Calculated properties

| Crystal | Space group | Case | Theory | Result |
|---|---|---|---|---|
| HfO2 | Pca21 | Br substituting for O (3-fold site), 1 in 16 | HSE06 hybrid DFT | a 5.331 angstrom; cell length b 5.141 angstrom; c lattice constant 5.174 angstrom; mean dopant-site bond length (CN = 3) 2.505 angstrom; relative change in mean atomic volume 5.796 % |
| monoclinic Zn2HgMg3S6 | Cm, monoclinic | - | r2SCAN+D4 | calculated largest gap near E_F 2.220 eV; calculated energy separation between the highest filled and lowest empty states 2.220 eV |
| Sc5Bi | Cmmm | (010) surface, 7.0 Å film | r2SCAN meta-GGA | D(E) averaged from about 0.2 eV below to about 0.2 eV above E_F 2.456 states/eV per atom |
| monoclinic Al3TeSe3 | Pm, monoclinic | - | r2SCAN+D3(BJ) | D(E) averaged from about 0.4 eV below to about 0.4 eV above E_F 0.179 states/eV per atom |
| orthorhombic InTiMg4 | Amm2, orthorhombic | - | DFT (PBEsol) | atomic volume 21 Å³ per atom |
| CoCuIn2 | P6/mmm | Mg substituting for In (next to 6 Cu), 1 in 18 | r2SCAN+rVV10 | substitution energy -0.1 eV |
| Cu2HgGeS3Te | Cm | (010) surface, 11.9 Å film | HSE06 hybrid DFT | conduction band minimum below the vacuum level 4.5 eV |
| rhombohedral GaInAs2 | R3, rhombohedral | neutral As(i) defect, supercell size: 32 atoms | HSE06 hybrid DFT | calculated energy separation between the highest filled and lowest empty states 0.000 eV |